DFT results

FeMn2Ni (P2/m) by DFT-PBEsol (remark: doubtful) -> density 8.775 g cm⁻³, average nearest-neighbor distance 2.462 Å, a 4.265 Å, lattice constant b 2.471 Å, c-axis lattice parameter 4.277 Å, β angle of the conventional unit cell 109.6 deg